HSE06 hybrid DFT predicts that Pd9Ni2Te in P4/mmm has a highest spin magnetic moment among all atomic sites of 1.449 Bohr magnetons.

HSE06 hybrid DFT gives Ba6Ni5O15 in R32 (at 3 GPa) a highest spin magnetic moment among all atomic sites of 1.695 Bohr magnetons.